| Crystal | Space group | System | Theory | Density of states within about 0.4 eV of the Fermi level [states/eV per atom] |
|---|---|---|---|---|
| AgCu3Al6 | P3m1 | Pd substituting for Cu (site 1 of 3), 1 in 12 | DFT (PBEsol) | 0.274 |
| LaGa3 | C2/m, monoclinic | - | HSE12s | 0.210 |
| Ge3C2 | Imm2, orthorhombic | - | HSE03 | 0.040 |
| Ca2CuO3 | Immm, orthorhombic | Bi_Cu defect, 20% Bi doping | r²SCAN+D3(BJ)+SOC | 0.157 |